crystal & system & theory & remark & result \\
\hline
α-cristobalite SiO2(101) with 4.9 single silanols per nm² & band of the bend of OH bonded to Si (the higher in wavenumber of 2 such; one mode per cell) at the reacting site after the step O-SiH3* + H2O → O-SiH2(OH)* + H2 (earlier: SiH3(NiPr2) binds at O-H and loses NiPr2 as HNiPr2), 1.6 nm² cell & r2SCAN+rVV10 & such values missed their lab check in r2SCAN+rVV10; the product may have lower forms & harmonic wavenumber 1094 cm-1; harmonic wavenumber with D in place of H 808 cm-1 \\
otherwise clean Si(001)-2×1 & band of the bend of SiH bonded to Ge and two Si (mixed with the motion of the slab's own bonds; the lower in wavenumber of 2 such; one mode per cell) at the reacting site after the step SiH2* → SiH* + H* (bridging neighbouring atoms of two dimers in one row (Si and Ge)), 2.4 nm² cell & r2SCAN+rVV10 & the product may have lower forms & harmonic wavenumber 469 cm-1 \\